First-principles data

With transition-state theory on rev-vdW-DF2//r2SCAN+rVV10, we obtain for the reaction O-Sn(NMe2)3* → O-Sn(NMe2)(NMeCH2)* + HNMe2 (hydrogen transfer between ligands; following O-H* + Sn(NMe2)4 → O-Sn(NMe2)3* + HNMe2; the grafted Sn is bonded to one O of the surface) on α-cristobalite SiO2(101) with 4.9 single silanols per nm² (1.63 nm² cell) (remark: not checked against measurements; a lower path may exist) a log10 of the rate coefficient for crossing the barrier, in s⁻¹, at 100 °C of -12.1, a log10 of the rate coefficient for crossing the barrier, in s⁻¹, at 200 °C of -6.9, a log10 of the rate coefficient for crossing the barrier, in s⁻¹, at 300 °C of -3.6 and a log10 of the rate coefficient for crossing the barrier, in s⁻¹, at 400 °C of -1.2.
Calculations on the reaction Mo(HCl)(NH2)Cl2* → Mo(NH2)Cl2* + HCl* on Mo/N-terminated β-Mo2N(001) with harmonic transition-state theory on r2SCAN+rVV10//rev-vdW-DF2 (remark: the same calculation in rev-vdW-DF2 missed its lab check on barriers; the barrier may be far too high, as the path may not begin at the reactant's lowest pose; further bonds break past the saddle) yield a log₁₀ of the forward rate constant k_f (s⁻¹) at 200 °C of 5.4, a log₁₀ of the forward rate constant k_f (s⁻¹) at 300 °C of 6.7, a log₁₀ of the forward rate constant k_f (s⁻¹) at 400 °C of 7.6 and a log10 of the backward rate constant in site⁻¹ s⁻¹ at 300 °C and unit coverages of 6.9.
Calculations on Ru on Ti's site in anatase TiO2 [I41/amd] with DFT-HSE06 yield a minimum Ru–O interatomic distance in charge state -2 of 2.02 Å and an off-centre displacement of the Ru atom at charge -2 of 0.15 Å.
With B2GP-PLYP-D3(BJ)//ωB97X-D3(BJ), we obtain for the gas-phase EI fragmentation GeCl2(CO) + e⁻ → [GeCl(CO)]⁺ + Cl + 2e⁻ (remark: not checked against measurements) a thermochemical threshold at 0 K of 10.98 eV.
Calculations on phosphorus diffusion along the Σ5 (210)[001] symmetric tilt grain boundary in fcc copper with DFT-r2SCAN (remark: this method missed its lab check) yield a relative energy of substitutional P, referenced to the most stable P state there of 0.00 eV, an energy of the P–vacancy complex on Cu sites above the most stable P configuration there of 0.36 eV and an energy penalty for P as an interstitial or interstitialcy relative to its most stable state there of 0.18 eV.
Calculations on a surface Hf atom (bonded to 6 O and H, and to C of the adsorbate; 1.5 Å below the adsorbate-free surface's top heavy atom) beside intact adsorbed Hf(NEtMe)4 on bare monoclinic HfO2(-111) (coverage 0.76 per nm²) with r2SCAN on r2SCAN+rVV10 geometries yield a ground-state partial charge on Hf from Bader analysis of 2.60 e and a Bader atomic charge q(Hf) in the core-hole final state, hole charge counted of 2.72 e.
With r2SCAN+rVV10, we obtain for the Pt(111)/w-Al0.67Sc0.33N(0001)/Pt(111) capacitor in short circuit (8 cation planes thick, ordered alloy with zigzag chains of the rarer cation, fcc Pt strained to fit the film, abrupt single-domain model, with 1/3 H added for each outermost cation at its top interface, polarized toward the top interface, planes counted from the interface that the polarization points away from) (remark: not checked against measurements) an out-of-plane polar offset Δz(cation–anion) at cation plane 1 of 0.44 Å, an out-of-plane polar offset Δz(cation–anion) at cation plane 2 of 0.52 Å, an out-of-plane polar offset Δz(cation–anion) at cation plane 3 of 0.51 Å, an out-of-plane polar offset Δz(cation–anion) at cation plane 4 of 0.51 Å, an out-of-plane polar offset Δz(cation–anion) at cation plane 5 of 0.51 Å and an out-of-plane polar offset Δz(cation–anion) at cation plane 6 of 0.51 Å.
With transition-state theory on r2SCAN-D4//PBE0-D3(BJ), we obtain for the gas-phase reaction BH2(NEt2) → BH2(NHEt) + C2H4 (remark: not checked against measurements) a log10 k∞ (s⁻¹) at 200 °C of -23.3, a log10 k∞ (s⁻¹) at 300 °C of -16.7 and a log10 k∞ (s⁻¹) at 400 °C of -12.0.
With DFT-r2SCAN, we obtain for Al at the Σ7 (0001) twist boundary in hexagonal close-packed Ru (substituted for the most compressed Ru atom, one solute atom per 1.33 nm² of grain boundary) (remark: this method missed its lab check) an E_seg relative to a substitutional site in bulk Ru (negative if bound) of -0.17 eV.
With transition-state theory on r2SCAN+rVV10, we obtain for MoO2Cl2 adsorbed on a full inhibitor layer of 2,2,6,6-tetramethyl-3,5-heptanedione (enol) (bound by Hthd → C11H19O2* + ½ H2; 1.3 per nm²), less one molecule per cell, on bare Mo(110) slab (10 Pa gas pressure, 1.54 nm² cell) (remark: not checked against measurements; with estimated vibrations) a log10(equilibrium coverage) of the molecularly adsorbed species at 400 °C, as a fraction of sites and with reactions neglected of 0.0.
With rev-vdW-DF2 on r2SCAN+rVV10 geometries, we obtain for one CO2 molecule in a-SiN:H with 20 at.% H (Si44N62H26 model) (site of lowest insertion energy in one supercell, nearest atom of the unperturbed glass 2.26 Å from its center, tightest contact O–H 2.23 Å) (remark: not checked against measurements; the glass is a bond-switching model; for the intact gas, which may also react with the glass) a solution energy (relative to the free gas, negative if bound) of -0.58 eV.
With ωB97M-V/SMD//B3LYP-D4, we obtain for silicon–carbon bond cleavage by the F⁻ ion in water for SiC or SiCO modeled as the cluster Si(OH)3-C(SiH3)3 (explicit solvation by 3 further H2O, 1 mol dm⁻³ etchant, by an associative mechanism) (remark: this method missed its lab check; the change with temperature is unreliable) a Gibbs free energy of activation ΔG‡ at 80 °C for the greatest climb from the reactants or any previously reached minimum of 87.7 kJ mol⁻¹ and a log10 of the Eyring rate constant per bond (s⁻¹) at 80 °C and 1 M etchant of -0.1.
With DFT-r2SCAN, we obtain for PtTe [R-3m] (r2SCAN structure) (remark: without dispersion, so weakly bound layers or chains may lie too far apart) a Fermi velocity averaged over the Fermi surface of 8.55 ×10⁵ m/s.
Calculations on the gas-phase dissociative ionization e⁻ + YHEt2 → YHEt⁺ (rearranged) + C2H5 + 2 e⁻ with B2GP-PLYP-D3(BJ)//ωB97X-D3(BJ) (remark: not checked against measurements) yield a thermochemical threshold at 0 K of 8.34 eV.
With PBE0-D3(BJ)//ωB97X-D3(BJ), we obtain for the pre-reactive complex in the gas-phase reaction of MoF6 with Si(NH2)(OSiH3)3 to give Mo(NH2)F5 and SiF(OSiH3)3 (singlet; second reactant: a molecular model of an amino group on oxide; surface modeled: silicon oxynitride) (remark: not checked against measurements) an enthalpy at 298 K with respect to the infinitely separated reactants of -41.4 kJ mol⁻¹.
Calculations on a freestanding 1.77-nm-thick (001)-oriented thin film of niobium arsenide NbAs [I4_1md, no. 109] (asymmetric slab of 12 atomic layers, ordered H adlayer (8.3 atoms/nm²) on the Nb-terminated top surface, 300 K, transport along the higher-conductivity in-plane <100> direction) with DFT-r2SCAN (remark: not checked against measurements; magnetic here, unlike the bulk, perhaps spuriously; functionals differ widely on its moments) yield a ballistic electrical conductance per unit width with a rigid -0.2 eV shift of the Fermi level of 8.83 G₀/nm, a ballistic electrical conductance per unit width with a rigid -0.1 eV shift of the Fermi level of 7.68 G₀/nm, a ballistic electrical conductance per unit width with a rigid +0.1 eV shift of the Fermi level of 4.97 G₀/nm and a ballistic electrical conductance per unit width with a rigid +0.2 eV shift of the Fermi level of 4.87 G₀/nm.
With DFT (LDA), we obtain for tetragonal (P42/nmc) Hf0.5Zr0.5O2 (clamped to the polar phase's (011) plane at -3% biaxial strain, in its own lowest orientation, one quasi-random Hf16Zr16O64 cell) (remark: not checked against measurements; the tetragonal cell is distorted, and is tetragonal only on average) a smallest of the three pseudocubic lattice parameters of 5.042 Å, an intermediate pseudo-cubic cell parameter of 5.093 Å and a longest pseudocubic lattice parameter of 5.322 Å.
Calculations on CaF2-type PtGa2 with RPBE (remark: not checked against measurements) yield a S_F, summed over both spins of 36.6 Å⁻², a Fermi velocity averaged over the Fermi surface of 10.5 ×10⁵ m/s and a N(E_F) of 0.433 states/(eV atom).
With RPBE//r2SCAN+rVV10, we obtain for the reaction Br(g) → Br(surface) on initially bare Si0.5Ge0.5(100), with buckled dimers (p(2×2)), after adsorbing 8.2 Br per nm² (1.23 nm² supercell) (remark: r2SCAN+rVV10 missed its lab check on metals; a rebuilt layer, which a real surface needn't reach; one random arrangement of the alloy) a mean reaction energy between zero coverage and this coverage of -2.47 eV.
Calculations on the asymmetric 51.7° grain boundary (6 -8 5)/(2 0 -1) (Σ25) in CsCl-type RuAl with r2SCAN + Landauer transport (remark: this method missed its lab check on pure metals' clean boundaries; a form of nearly equal energy has another resistance) yield a Sharvin-corrected specific resistance of 1.43 fΩ m², a mean electron reflectance with the (6 -8 5) grain as the incident side of 66.5 %, a mean electron reflectance with the (2 0 -1) grain as the incident side of 65.4 % and a Landauer conductance per unit cross-sectional area of 0.4624 ×10¹⁵ S/m².
With HSE06 on r2SCAN geometries, we obtain for 3C-SiC (F-43m) with Sb on 6.25% of the C sites (3.0×10²¹ cm⁻³) (periodic array of neutral dopants, at the undoped r2SCAN lattice, no spin-orbit coupling) (remark: not checked against measurements) a shift caused by doping in the lowest of the levels split from the top of the valence band of -0.783 eV, a spectral weight of the lowest VBM-derived level of 41 %, a doping-induced shift of the second-lowest VBM-derived level of 0.656 eV and a spectral weight of the second-lowest sublevel of the split valence band edge of 53 %.
With DFT-HSE06, we obtain for the point defect Hf_Mg in magnesium oxide MgO [Fm-3m, no. 225] (global-minimum configuration found for each charge state) (remark: not checked against measurements) a defect relaxation volume for q = 0 of 9.7 Å^3.
With DFT (LDA), we obtain for monoclinic Hf0.5Zr0.5O2 of space group P21/c doped with Y (12.5% of cation sites) and Ge (6.25% of cation sites), compensated by vacancies on 3.12% of O sites (σ = 0, single SQS configuration, Hf13Zr13Y4Ge2O62) a mean static relative permittivity at constant strain of 17.7, an ε_min^S (static, smallest principal value) of 15.1, a median principal value of the static relative permittivity tensor, constant strain of 18.4 and a maximum principal static dielectric constant, strain-clamped of 19.6.
With rev-vdW-DF2, we obtain for cyclo[C(CH2CH3)(SiH3)CHCHCHCH] adsorbed on Ru/Si-terminated CsCl-type RuSi(110) (remark: this method missed its lab check on binding energies) a ΔG_ads (harmonic approximation, 200 °C, 10 Pa) of -0.98 eV, a ΔG_ads (harmonic approximation, 300 °C, 10 Pa) of -0.65 eV and a ΔG_ads (harmonic approximation, 400 °C, 10 Pa) of -0.34 eV.
With RPBE//rev-vdW-DF2, we obtain for the reaction HCl* + O* → OH* + Cl* on Si-terminated TaSi2(10-12) (remark: the surface itself rearranges) a reaction barrier referenced to the separately adsorbed reactants of 0.41 eV.
With DFT-r2SCAN, we obtain for an O atom (neighbours Ga at 1.88 Å (which has 5 O), Zn at 2.10 Å (5 O), In at 2.14 Å (5 O), In at 2.35 Å (5 O); 2.62 Å from the defect) at an O vacancy (charge 0; the missing O was bonded to 3 In and 1 Zn; nearest metals Zn at 1.6 Å, In at 2.0 Å, In at 2.3 Å, In at 2.5 Å and Zn at 3.0 Å) in amorphous-phase InGaZnO4 (remark: not checked against measurements; a learned potential made the glass; with the core hole its sign may differ) a ΔE_B(O 1s, initial state) with respect to the pristine-film O average of 0.22 eV and a ΔE_B(O 1s, initial state) with respect to the same site in the defect-free cell of 0.29 eV.
Calculations on the reaction 27/2 NiSi2(s) + Ni(dmap)2(g) → 1/2 Si3N4(s) + 29/2 NiSi(s) + SiO2(s) + 10 SiC(s) + 12 H2(g) (dmap: 1-dimethylamino-2-propoxide) with RPBE//rev-vdW-DF2 (remark: this method missed its lab check, putting depositions too far uphill) yield an E_elec(products) − E_elec(reactants) of -8.52 eV, a ΔG_rxn (200 °C, each gas at 1 bar) of -16.64 eV, a ΔG_rxn (300 °C, each gas at 1 bar) of -17.78 eV and a ΔG_rxn (400 °C, each gas at 1 bar) of -18.94 eV.
Calculations on the reactant complex of the gas-phase reaction C6H5NH2 + Si(NH2)(OSiH3)3 → NH3 + Si(OSiH3)3(NHC6H5) (singlet; second reactant: a molecular model of an amino group on oxide; surface modeled: silicon oxynitride) with ωB97M-V//ωB97X-D3(BJ) (remark: not checked against measurements) yield an enthalpy at 298 K with respect to the infinitely separated reactants of -29.7 kJ mol⁻¹.
Calculations on tetrakis(dimethylamido)hafnium adsorbed on a full inhibitor layer of bis(dimethylamino)dimethylsilane (bound by SiMe2(NMe2)2 + H* → SiC4H12N* + C2H7N; 2.0 per nm²), less one molecule per cell, on OH- and NH-terminated β-Si3N4(0001) (6.0 OH/nm², 6.0 NH/nm²) (surface cell area 1.50 nm²) with r2SCAN+rVV10 (remark: not checked against measurements; the slab has a lower form) yield a molecular adsorption energy (negative if bound) of -1.16 eV.
With one-shot HSE06 on r2SCAN+rVV10 orbitals and geometries, we obtain for a free-standing (110) film of 6 cation layers cut from tetragonal (P42/nmc) ZrO2 (indexed on a 3.6 × 3.6 × 5.2 Å cell, with 2 × (O added as a peroxide) on each face per 26 Å² cell) (remark: not checked against measurements; the k-mesh can miss a band edge) an ionization energy averaged over both surfaces of 7.96 eV, a mean of the top- and bottom-surface EAs of 3.27 eV and a calculated electronic band gap (counting any surface states) of 4.68 eV.
With DFT-PBEsol, we obtain for a 4-atom copper nucleus on the clean TiN(100) surface (most favorable adsorption geometry found, cluster unreacted with the surface) (remark: the same calculation in r2SCAN+rVV10 missed its lab check) an energy gain per atom on clustering of isolated adatoms (positive if clustering is favourable) of 0.89 eV, a dissociation energy for loss of one atom as an isolated adatom of 1.42 eV, an energy per atom above the bulk-metal reference of 1.26 eV, an E_bind per atom, free-atom reference (positive = stable) of 2.82 eV and an energy to split into supported clusters of 2 and 2 atoms of 1.23 eV.
Calculations on P42/nmc-phase ZrO2 with 3.12% Sn cation substitution and uncompensated vacancies on 3.12% of the O sites (σ = 0, single SQS configuration, Zr31SnO62) with DFT-PBEsol (remark: not checked against measurements) yield a mean optical dielectric constant of 5.96.